First-principles data

## Mo(acac)3* on Mo(110) with 14.3 Zn* per nm², 1.75 nm² cell, acac: acetylacetonate
RPBE//rev-vdW-DF2 results
remark: the same calculation in rev-vdW-DF2 missed its lab check on clean surfaces
E_ads (negative if bound): 0.75 eV

## N₂H₄ on the (0001) surface of ruthenium precovered with 5.9 CH₃ species per nm², periodic surface cell of 1.02 square nanometres
optB88-vdW//rev-vdW-DF2 results
remark: the same calculation in rev-vdW-DF2 missed its lab check on clean surfaces
E_ads (negative if bound): -1.35 eV
ΔE_ads relative to the clean surface (positive = weaker adsorption): 0.32 eV